DFT results

With r²SCAN with HSE06 band edges, we obtain for S at the N position (SN) in monoclinic SrSi7N10 (Pc) (Wyckoff 2a (0.2, 0.16, 0.33), at the chemical potential limit that most favors the defect) a defect formation energy at the valence band maximum (q = +1) of -0.27 eV, a defect formation energy at the valence band maximum (q = 0) of 3.73 eV and a defect formation energy at the valence band maximum (q = -1) of 7.04 eV.